DFT results

crystal & system & method & remark & result \\
\hline
α-cristobalite SiO2(101) with 4.9 Q³ silanols/nm² & O atom (in Cl3HHfInO2; bonded to Hf and In) of the adsorbed product of the step In-O-H* + HfCl4 → In-O-HfCl3* + HCl (earlier: InMe3 binds at O-H and loses Me as CH4, then H2O replaces the grafted group's Me with OH, releasing CH4 (twice)), surface coverage 0.61 nm⁻² & r²SCAN on r²SCAN+rVV10 geometries & the product may have lower forms & ground-state partial charge on O from Bader analysis -1.17 e; final-state partial charge on O from Bader analysis, including the charge of the core hole -0.70 e; change in adsorbate Bader electron population from the ground state to the core-hole state (overestimates electron transfer) 0.16 \\
a-InGaZnO4 obtained at a quenching rate of 270 K ps⁻¹ & Zn atom (bonded to 4 O; 3.89 Å from the defect) at an O vacancy holding one H (charge -1; as H on metal; the missing O was bonded to 1 In, 1 Ga and 2 Zn; nearest metals Zn at 1.8 Å, In at 2.0 Å, Ga at 2.2 Å, Zn at 2.3 Å and In at 3.4 Å) & LAK on r²SCAN geometries & such values missed their lab check; a learned potential made the glass; it may ionize in a larger cell; metals trap two of the electrons, and in HSE06 such forms are almost never as stable as charge +1; includes a lasting rearrangement of the glass & C_Q(⁶⁷Zn) 31.1 MHz \\